Simulation summary

r²SCAN+rVV10 predicts that orthorhombic CuGeO₃ has a largest atomic moment of 0.69 μB, a magnetisation of 0.00 T and a lead of parallel spins over the best other order of -24 meV per magnetic atom. DFT-PBE gives AlPdTi (Cmcm) a largest atomic moment of 0.76 μB, a magnetisation of 0.25 T, a size of the spin polarisation at Fermi level of 15 % and a lead of parallel spins over the best other order of 8 meV per magnetic atom. r²SCAN+U gives double perovskite NiSr₂TeO₆ (C2/m) a largest atomic moment of 1.71 μB, a magnetisation of 0.00 T and a lead of parallel spins over the best other order of -19 meV per magnetic atom. DFT-HSE06 predicts that FeRb₂F₄ (I4/mmm) has a largest atomic moment of 3.44 μB, a magnetisation of 0.00 T and a lead of parallel spins over the best other order of -26 meV per magnetic atom.